Simulation summary

[DFT (PBE)] orthorhombic LiCrVCl6 (No. 34): net magnetization = 0.67 μB/atom
[r2SCAN+rVV10] La2PoI2 (P-3m1): net magnetization = 0.00 μB/atom
[r2SCAN+rVV10] monoclinic YNI (No. 14): net magnetization = 0.00 μB/atom
[r2SCAN+rVV10] monoclinic CsSiTe3 (No. 9): net magnetization = 0.00 μB/atom
[DFT (PBE)] cubic KIrCd3 (No. 221): net magnetization = 0.00 μB/atom
[DFT (PBE)] Ti3O (P-31c): net magnetization = 0.00 μB/atom
[DFT (PBE)] hemimorphite (Zn4Si2O7(OH)2·H2O): net magnetization = 0.00 μB/atom
[DFT (PBE)] orthorhombic NiSi2P3 (No. 44): net magnetization = 0.00 μB/atom
[r2SCAN meta-GGA] Ba2LaCuTiO7 (I4mm): net magnetization = 0.00 μB/atom
[r2SCAN+U+rVV10] Cs2TiCl6 (Fm-3m): net magnetization = 0.00 μB/atom
[rev-vdW-DF2] rhombohedral GeSiHF7 (No. 160): net magnetization = 0.00 μB/atom
[r2SCAN+U] Fr3MnO4 (P21/m): net magnetization = 0.00 μB/atom
[DFT (PBE)] Be2NH (R-3m): net magnetization = 0.00 μB/atom
[r2SCAN+rVV10] USbP (P4/nmm): net magnetization = 0.00 μB/atom
[r2SCAN+rVV10] CaB2O2(OH)4 (C2/c): net magnetization = 0.00 μB/atom
[r2SCAN meta-GGA] monoclinic Sc2MnFe2Co (No. 12): net magnetization = 1.21 μB/atom
[r2SCAN+U] rhombohedral CaPdF6 (No. 148): net magnetization = 0.00 μB/atom
[r2SCAN meta-GGA] LaRhAl2 (Cmcm): net magnetization = 0.00 μB/atom
[DFT (PBE)] Li13Zn5Si2 (R3m): net magnetization = 0.00 μB/atom
[r2SCAN meta-GGA] rhombohedral vanadium(III) fluoride (No. 167): net magnetization = 0.50 μB/atom
[DFT (PBE)] orthorhombic NaCdAs (No. 62): net magnetization = 0.00 μB/atom
[r2SCAN+U] rhombohedral AgFePdF6 (No. 146): net magnetization = 0.33 μB/atom
[r2SCAN+rVV10] tetragonal BeHF (No. 81): net magnetization = 0.00 μB/atom
[r2SCAN+D4] Ag2Se (P4212): net magnetization = 0.00 μB/atom